Within r2SCAN meta-GGA, SrZnSn2 (space group Cmcm, orthorhombic) is found to have a density of 5.91 g/cm^3, a signed distance to the hull of all other phases (positive above) of 29 meV/atom, a cohesion energy of 2.90 eV atom⁻¹ and a density of states at the Fermi level of 0.26 per eV per atom.